First-principles data

r2SCAN gives monoclinic SrAgScTeO₆ (P2₁) a net moment of 0.0 μB/atom.
r2SCAN gives rhombohedral SrCu₉Al₄ intermetallic (R3c) a bulk modulus of 109 GPa.
PBEsol predicts that trigonal cesium thorium telluride CsTh₂Te₃ (P3̄m1) has a shear modulus of 15 GPa and a Young's modulus of 39 GPa.
r2SCAN+rVV10 gives hexagonal lithium strontium arsenide LiSrAs (P6̄m2) an energy of formation of -1.1 eV/atom.
r2SCAN+rVV10 predicts that monoclinic NiRhBi₄ intermetallic (Cm) has a density of 11.44 g/cm³, an energy above competing phases of 34 meV/atom, a cohesive energy of 3.57 eV/atom and a states at Fermi level of 0.52 per eV per atom.
r2SCAN predicts that the (0001) face of hexagonal ZrNi₃Ga₂ intermetallic (P6₃/mmc) has an adsorption energy of H by r2SCAN of -0.29 eV.
r2SCAN gives monoclinic cobalt germanide Co₇Ge₂ (C2/m) a volume of 11 Å³/atom.
r2SCAN predicts that CuPt-type In₀.₅Ga₀.₅As has an energy of formation of -0.4 eV/atom.
r2SCAN gives YAlS3 (Pnma) a volume of 19 Å³/atom.
r2SCAN predicts that trigonal MnFe₃O₂N₃ (P3m1) has a calculated least direct gap of 0.46 eV.
r2SCAN gives the (0 1 1) face of orthorhombic WRePt₂ intermetallic (Pmm2) a surface energy of 3.0 J/m2.
HSE06, of the electrons alone, at long wavelengths gives monoclinic Ca₂YGa₃HfSi₂O₁₄ (C2) a birefringence of 0.045 and a refractive index of 1.777.
r2SCAN predicts that rhombohedral hafnium tungsten carbide HfW₃C₄ (R3m) has a net moment of 0.0 μB/atom.
r2SCAN gives monoclinic Al₄GeO₈ (C2/m) a volume of 10 Å³/atom.
r2SCANh gives monoclinic potassium copper chloride K₄CuCl₅ (C2/m) a calculated band gap of 4.5 eV.
r2SCAN gives a (0 1 0)-oriented orthorhombic potassium magnesium oxide K₂MgO₂ surface (Ibam) a semilocal ionisation energy of 3.00 eV and a semilocal electron affinity of -0.34 eV.